Computed values

1. MnCr$_{2}$SnO$_{6}$ (R3): MACE-MPA-0 (machine-learned potential) volume 11 Å³ per atom
2. In$_{5}$PAs$_{4}$ (Imm2): GFN1-xTB (tight binding) volume 28 Å³ per atom
3. TiGeO$_{4}$ (I4$_{1}$/a): MACE-MPA-0 (machine-learned potential) volume 10 Å³ per atom
4. Mo3Rh5 (Amm2): HSE06 volume 14 Å³ per atom